DFT results

Mo0.75W0.25Se2 on WSTe by r²SCAN+rVV10 with HSE06 band edges => conduction band step from WSTe to Mo0.75W0.25Se2 -0.697 eV
PtTeSe/WTeSe bilayer by r²SCAN+rVV10 with HSE06 band edges => conduction band step from WTeSe to PtTeSe -0.539 eV
HfSSe/WTe2 bilayer by r²SCAN+rVV10 with HSE06 band edges (remark: unreliable, as it has next to no gap) => conduction band step from WTe2 to HfSSe -1.100 eV
WSeS on Mo0.5W0.5Se2 by r²SCAN+rVV10 with HSE06 band edges => conduction band step from Mo0.5W0.5Se2 to WSeS -0.307 eV
HfNCl/PtSe2 bilayer by r²SCAN+rVV10 with HSE06 band edges => conduction band step from PtSe2 to HfNCl 0.002 eV
GaSe/BiI3 bilayer by r²SCAN+rVV10 with HSE06 band edges => conduction band step from BiI3 to GaSe 1.288 eV
MoTe2 on PtS2 by r²SCAN+rVV10 with HSE06 band edges => conduction band step from PtS2 to MoTe2 0.412 eV
TeO2 on phosphorene by r²SCAN+rVV10 with HSE06 band edges => conduction band step from phosphorene to TeO2 0.873 eV
ZrS3/PtTeSe bilayer by r²SCAN+rVV10 with HSE06 band edges => conduction band step from PtTeSe to ZrS3 -0.112 eV
WSe2/ZrNI bilayer by r²SCAN+rVV10 with HSE06 band edges => conduction band step from ZrNI to WSe2 0.702 eV
PtSTe/Mo0.5W0.5Se2 bilayer by r²SCAN+rVV10 with HSE06 band edges => conduction band step from Mo0.5W0.5Se2 to PtSTe -0.123 eV
MoSSe/WTeSe bilayer by r²SCAN+rVV10 with HSE06 band edges => conduction band step from WTeSe to MoSSe 0.249 eV
ZnPS3/PtSSe bilayer by r²SCAN+rVV10 with HSE06 band edges => conduction band step from PtSSe to ZnPS3 0.527 eV
Mo0.5W0.5S2/ZrS2 bilayer by r²SCAN+rVV10 with HSE06 band edges => conduction band step from ZrS2 to Mo0.5W0.5S2 0.960 eV
WSTe/Mo0.25W0.75Se2 bilayer by r²SCAN+rVV10 with HSE06 band edges => conduction band step from Mo0.25W0.75Se2 to WSTe 0.559 eV
HfNBr/MoS2 bilayer by r²SCAN+rVV10 with HSE06 band edges => conduction band step from MoS2 to HfNBr 0.149 eV
Mo0.5W0.5Te2/PtTe2 bilayer by r²SCAN+rVV10 with HSE06 band edges => conduction band step from PtTe2 to Mo0.5W0.5Te2 0.207 eV
MoTeS/ZrSe2 bilayer by r²SCAN+rVV10 with HSE06 band edges => conduction band step from ZrSe2 to MoTeS 0.173 eV
In2Se3-oct on GaSe by r²SCAN+rVV10 with HSE06 band edges => conduction band step from GaSe to In2Se3-oct -1.919 eV
GeH/HfSe2 bilayer by r²SCAN+rVV10 with HSE06 band edges (remark: unreliable, as it has next to no gap) => conduction band step from HfSe2 to GeH 1.538 eV
WTe2/Mo0.25W0.75Se2 bilayer by r²SCAN+rVV10 with HSE06 band edges => conduction band step from Mo0.25W0.75Se2 to WTe2 0.008 eV
PtSeS/In2Se3-tet bilayer by r²SCAN+rVV10 with HSE06 band edges => conduction band step from In2Se3-tet to PtSeS -0.558 eV
Mo0.5W0.5S2/MoTeSe bilayer by r²SCAN+rVV10 with HSE06 band edges => conduction band step from MoTeSe to Mo0.5W0.5S2 0.160 eV
GaS/WTeS bilayer by r²SCAN+rVV10 with HSE06 band edges => conduction band step from WTeS to GaS 0.853 eV